Simulation summary

crystal & method & r_max(Al–F), adsorbate-internal bonds [Å] \\
\hline
Al(N(CH₃)₂)F₂ adsorbed at the (110) face of Al₃Ti with Al termination & rev-vdW-DF2 & 1.86 \\